formula, method, interface energy [J/m²]
PdIn/ZnS (001), r2SCAN, 0.82
Ni3B/InAlP2 (001), r2SCAN, 0.54
RhSi/GaN (000-1), r2SCAN, 1.15
VP/c-BN (110), r2SCAN, 3.88
"Hf3Si2/Si (001), with interfacial B", r2SCAN, 1.04
YNi3/AlN (0001), r2SCAN, 1.61
WIr on Si(111), r2SCAN, 0.02
"HfSi/Si (110), with interfacial Se", r2SCAN, 1.27
Ca/3C-SiC (110), r2SCAN, 1.02
Pt2Ga3/CdS (000-1), r2SCAN, 0.59
Ti2N/GaN (000-1), r2SCAN, -0.35
ZrC/3C-SiC (110), r2SCAN, 2.36
ScCo/H-terminated diamond (001), r2SCAN, 1.75
PtSn2/InGaP2 (001), r2SCAN, 0.76
ZrNi2Si2/c-BN (110), r2SCAN, 3.25
CoSn2/3C-SiC (001), r2SCAN, 1.69
La3In/SiGe (110), r2SCAN, -1.48
Mg/AlN (10-10), r2SCAN, 1.20
PdSn3/GaN (000-1), r2SCAN, 1.27
K on ZnSe(001), r2SCAN, -1.86
Ta2Co on H-terminated diamond(001), r2SCAN, 3.05
Sr on BP(110), r2SCAN, -0.10
RhBi/α-Ga2O3 (0001), r2SCAN, 1.37
CuS2/SiGe (001), r2SCAN, -0.10